PBE+D3(BJ) run on Bi2Te2S (space group R-3m), (0001)-plane biaxial strain: +3.6% finished: lowest optical phonon at the zone centre (negative if imaginary) = 36.84 cm⁻¹
HSE06@PBE run on Mg8S7Se (space group P3m1) finished: computed smallest direct gap = 3.526 eV